First-principles data

Calculations on BaAg2Si2 (space group I4/mmm) (+2% biaxial strain in the (110) plane) with HISS yield a lowest zone-center optical phonon frequency (negative if imaginary) of 65.49 cm^-1.
With GGA-PBEsol, we obtain for GaCu4Fe3 (space group No. 123) an electronic density of states near the Fermi level (within about 0.2 eV) of 0.652 states/eV per atom, a near-E_F spin polarization of -53.62 %, a G_H of 67.46 GPa, a Hill-averaged Young's modulus of 178.7 GPa, a c11 of 212.1 GPa and a c12 of 149.3 GPa.
With r2SCAN meta-GGA, we obtain for InRh2Fe (space group No. 123) (at 6 GPa) a cell volume per atom of 14.5 Å³/atom.
Calculations on In2CuPSe2 (space group No. 119) with r2SCAN meta-GGA yield a cell volume per atom of 25.0 Å³/atom.
With mBEEF, we obtain for Ba2Te2SeS (space group No. 1) an E_form of -1.50 eV atom⁻¹.
Calculations on CuCe2O4 (space group No. 64) with r2SCAN meta-GGA yield a cell volume per atom of 13.5 Å³/atom.
Calculations on GaRhRuGe (space group No. 216) with MACE-MPA-0 (machine-learned potential) yield an E_form of -0.42 eV atom⁻¹.
Calculations on ZnLiSH (space group No. 166) with r2SCAN+D3(BJ)-ATM+SOC yield an electron band mass of 0.73 m₀.
With DFT-LDA, we obtain for Al3Au2Ba (space group No. 191) an electronic density of states near the Fermi level (within about 0.2 eV) of 0.392 states/eV per atom.
Calculations on KAgF2 (space group R-3m) with DD-r2SCANH+SOC yield a theoretical E_gap of 6.43 eV.
With MACE-MPA-0 (machine-learned potential), we obtain for Sn2Al3RhY3 (space group No. 189) a bulk modulus K of 80 GPa.
With HSE06+D3, we obtain for VSbO5 (space group No. 129) (remark: doubtful: two programs disagree under rVV10) a theoretical E_gap of 3.32 eV.
With PET-MAD-S 1.6 (machine-learned potential), we obtain for Ga4SiGe3P4 (space group No. 8) (remark: without LO-TO splitting) an ω_max(Γ) of 401 cm^-1.
Calculations on Sr5AsP7 (space group No. 8) with PET-OMat-S (machine-learned potential) yield a lowest zone-center optical phonon frequency (negative if imaginary) of 45.65 cm^-1.
Calculations on GdSiO (space group No. 12) with r2SCAN meta-GGA yield an aggregate shear-wave velocity V_S of 3.276 km/s and a θ_D^el of 414.4 K.
Calculations on Al3InN2As2 (space group No. 156) with GGA-PBEsol yield a lowest zone-center optical phonon frequency (negative if imaginary) of 50.42 cm^-1.
With HSE06+D3, we obtain for H2HgNCl (space group Pmma) (-0.5% uniaxial strain along [010]) a theoretical E_gap of 3.88 eV.
With SCAN0, we obtain for Al6P3As2Sb (space group P3m1) (on the lattice of Ga6P3As2Sb) a theoretical E_gap of 1.82 eV.
With r2SCAN meta-GGA, we obtain for Ga2AlMo3Sb3 (space group No. 42) an average distance from Ga to its 10 nearest neighbors of 2.846 Å.
Calculations on Cd6Se3Te2S (space group P31m) with WC (remark: doubtful: it includes the strain energy of another functional's geometry) yield an E_form of -0.49 eV atom⁻¹.
With TASK, we obtain for HgCa2SSe2 (space group No. 36) (remark: doubtful) a hole effective mass (harmonic mean over directions) of 1.027 m₀.
Calculations on MgGeSb2 (space group No. 122) with N12 yield a cell volume per atom of 30.9 Å³/atom.
Calculations on Zr3S5Te (space group No. 156) (at 1.5 GPa) with r2SCAN+D3(BJ) (remark: without LO-TO splitting) yield an ω_max(Γ) of 350 cm^-1.
Calculations on IrNbTaV (space group No. 216) with optB88-vdW yield an E_form of -0.36 eV atom⁻¹.
Calculations on K2AgNbO4 (space group I-4) with HSE06 hybrid DFT yield an E_form of -1.90 eV atom⁻¹.
With r2SCAN meta-GGA, we obtain for InAg2PdCo (space group No. 156) (+2.4% biaxial strain in the (0001) plane) a magnetic moment per atom of 0.43 Bohr magnetons per atom.
With MACE-MPA-0 (machine-learned potential), we obtain for AlTa6Si (space group No. 200) a cell volume per atom of 16.7 Å³/atom.
With DFT-LDA, we obtain for InB2P2Sb (space group P3m1) a cell volume per atom of 17.6 Å³/atom.
Calculations on strontium diphosphate (space group No. 12) with GGA-PBEsol yield an electron band mass of 0.49 m₀.
Calculations on Ta2Mg2O7 (space group No. 227) with r2SCAN meta-GGA yield a lowest zone-center optical phonon frequency (negative if imaginary) of -128.1 cm^-1, a ⟨ε_∞⟩ of 4.535, a directionally averaged long-wavelength refractive index of 2.130 and an optical birefringence (extraordinary minus ordinary) of 0.000.
Calculations on Hf2NbBi (space group P4/mmm) with HSE06 hybrid DFT yield a cell volume per atom of 21.4 Å³/atom.
With PET-OMat-S (machine-learned potential), we obtain for CrTiWN3 (space group P3m1) a G_H of 131.9 GPa, a Hill-averaged Young's modulus of 333.8 GPa, a c11 of 488.2 GPa, a c12 of 113.5 GPa, a c13 of 86.82 GPa and a c33 of 584.5 GPa.